DFT results

Calculations on As in place of one Ti atom 2.2 Å below the Ti(0001) surface with rev-vdW-DF2 (remark: magnetic, but relaxed without spin) yield a height of As above the clean surface's top atoms of -2.28 Å, a displacement of As from the lattice site of 0.12 Å, a distance from As to the nearest Ti of 2.73 Å, a Bader charge of As of -1.64 e and a largest displacement of a host atom of 0.14 Å.